Computed values

With r²SCAN, we obtain for CdSn₄S₅ [I4] a ΔE_f of -0.48 eV per atom.

Calculations on HfGaZn [Imma] with optB86b-vdW yield a ΔE_f of -0.36 eV per atom.

With mBEEF, we obtain for LaInSe₂ [Amm2] a ΔE_f of -1.45 eV per atom.

With r²SCAN, we obtain for NiAlP [F-43m] a ΔE_f of -0.57 eV per atom.